Simulation summary

harmonic transition-state theory on r²SCAN+rVV10//rev-vdW-DF2 gives the reaction Rh(CH2CHCHCH2)(Cp)* + H* → Rh(CH2CHCHCH2)* + CpH* on Rh(111) (remark: the same calculation in rev-vdW-DF2 missed its lab check on barriers; an adsorbate's ring lies on the surface, and has nearly left its metal; the saddle is only one stage's, and another may be higher; a lower path, on which other bonds change too, may exist; DFT didn't follow the whole path; the slab's lower magnetic state isn't used) a log10 of the forward rate constant in s⁻¹ (200 °C, per site at unit coverages) of -5.4, a log10 of the forward rate constant in s⁻¹ (300 °C, per site at unit coverages) of -2.3 and a log10 of the forward rate constant in s⁻¹ (400 °C, per site at unit coverages) of -0.1.